DFT results

A Zn atom (neighbours O at 1.98, 1.98, 2.01 and 2.09 Å; nearest metal Zn at 2.80 Å; 4.44 Å from the defect) at interstitial H (charge 0; as H on metal; nearest metals Zn at 1.7 Å, In at 2.2 Å, Zn at 2.5 Å, Ga at 2.8 Å and In at 3.1 Å) in InGaZnO₄ (amorphous, low density, 5.24 g/cm³) was studied in HSE06 on r2SCAN geometries (remark: a learned potential made the glass; the structure isn't a minimum in HSE06; the isotropic part lacks core polarization; this form is never the stable one in HSE06), where its a_iso(⁶⁷Zn) equals -4.0 MHz, its ⁶⁷Zn hyperfine coupling A_xx (smallest-magnitude principal value) equals -1.4 MHz, its ⁶⁷Zn hyperfine coupling A_yy (intermediate-magnitude principal value) equals -5.1 MHz and its principal ⁶⁷Zn hyperfine coupling constant of largest magnitude equals -5.6 MHz.